crystal	case	functional	remark	initial-state N 1s binding-energy shift caused by the defect (one atom 4.2 Å from the defect's centre) [eV]	initial-state O 1s binding-energy shift caused by the defect (one atom 4.3 Å from the defect's centre) [eV]
nitrided SiO2/Si(001)	regular Si-Si bond with added S (charge 0; 0.9 Å into the Si from the interface; nearest its centre are S at 0.8 Å, Si at 1.8 Å and Si at 1.8 Å) in a stack	PBEsol on HSE06 geometries	atoms' shifts narrowly missed their lab check; one small model of the interface	0.00	0.01